Simulation summary

[DFT (r2SCAN)] Sc4Co7Ge [P-3m1], (01-13) surface: surface formation energy = 1.90 J/m²
[DFT (r2SCAN)] Ti4Tc4Si7 [I4/mmm], (001) surface: surface formation energy = 2.10 J/m²